Computed values

[PET-OMAD-S (machine-learned potential)] VNbGe4 (space group C2/m): lowest optical phonon at the zone centre (negative if imaginary) = 121.7 cm⁻¹
[PET-MAD-S 1.6+D3(BJ) (machine-learned potential)] SrPdBr6 (space group R-3m) (remark: doubtful: it relaxed to a cell whose proportions differ from the given one's by over 8%): lowest optical phonon at the zone centre (negative if imaginary) = -32.32 cm⁻¹
[DFT (PBEsol)] ordered Mg4.5Cd0.5In (space group P-3m1): lowest optical phonon at the zone centre (negative if imaginary) = 69.04 cm⁻¹
[DFT (PBEsol)] Nb4TiMo (space group P-3m1): lowest optical phonon at the zone centre (negative if imaginary) = 98.12 cm⁻¹, resistivity from phonons at 300 K (in the basal plane) = 29.86 μΩ cm, resistivity from phonons at 300 K (along c) = 32.63 μΩ cm, electron-phonon coupling constant λ = 1.113, electrons' mean free path at 300 K = 2.222 nm
[r2SCAN meta-GGA] tetragonal zircon BiVO4 (space group I41/amd), +1.6% [100] uniaxial strain, lateral dimensions fixed: lowest optical phonon at the zone centre (negative if imaginary) = 36.10 cm⁻¹
[PET-OMat-S (machine-learned potential)] Rb2NaTeH (space group P4/mmm): lowest optical phonon at the zone centre (negative if imaginary) = -57.18 cm⁻¹
[DFT (PBEsol)] ordered Hg0.25Mg0.75Te (space group Amm2), +1% uniaxial deformation along [001]: lowest optical phonon at the zone centre (negative if imaginary) = 23.10 cm⁻¹
[PET-MAD-S 1.6 (machine-learned potential)] Ti4BN3 (space group Pm-3m): lowest optical phonon at the zone centre (negative if imaginary) = 236.0 cm⁻¹
[DFT (PBEsol)] CuIn2 (space group Fm-3m): lowest optical phonon at the zone centre (negative if imaginary) = 124.1 cm⁻¹
[r2SCAN meta-GGA] BaZrP2O8 (space group P-3m1): lowest optical phonon at the zone centre (negative if imaginary) = -60.45 cm⁻¹, mean electronic relative permittivity = 2.924, long-wavelength refractive index (mean over directions) = 1.710, birefringence (extraordinary less ordinary index) = -0.004
[DFT (PBEsol)] MgCdPd3Si (space group R3m): lowest optical phonon at the zone centre (negative if imaginary) = -42.25 cm⁻¹
[r2SCAN meta-GGA] Cu6TaVTe8 (space group P-4m2): lowest optical phonon at the zone centre (negative if imaginary) = 38.03 cm⁻¹, mean lattice thermal conductivity at 300 K = 4.622 W/(m K), lattice thermal conductivity across the c axis at 300 K = 4.534 W/(m K), lattice thermal conductivity along the c axis at 300 K = 4.797 W/(m K), mean lattice thermal conductivity at 300 K with a single isotope of each element = 4.688 W/(m K)